Calculated properties

[r²SCAN+rVV10] NiAl(110)-supported Au_2 cluster (bare support), lowest heaped or upright form: r_min(Au-Au) within the cluster = 2.51 Å, closest contact with a surface Ni atom = 2.54 Å, cluster charge by Bader (QTAIM) partitioning = -0.93 e, cluster-projected net spin moment, Hirshfeld scheme = 0.0 μ_B, metal–support adhesion energy of the whole cluster, with the free cluster held in its adsorbed shape (positive if bound) = 3.21 eV